Computed values

With r2SCAN+rVV10, we obtain for Hf0.5Zr0.5O2 with the monoclinic P21/c structure and 6.25% cationic substitution by Ce (in-plane lattice fixed to the polar phase's (001) plane at -1% biaxial strain, most stable orientation of this phase, one Hf15Zr15Ce2O64 special quasirandom structure) an average dynamical charge of Ce, Born (transverse) of 5.53 e, an average dynamical charge of Hf, Born (transverse) of 5.22 e, an average dynamical charge of Zr, Born (transverse) of 5.29 e and an average dynamical charge of O, Born (transverse) of -2.64 e.